Calculated properties

| Formula | Space group | Theory | Remark | Excess enthalpy over a mechanical mixture of Fm-3m PbSe and Fm-3m CdSe [meV/atom] |
|---|---|---|---|---|
| cadmium lead selenide CdPb3Se4 | Pm-3m | PBE | doubtful: the cell and its end members may not have kept one structure | 34.48 |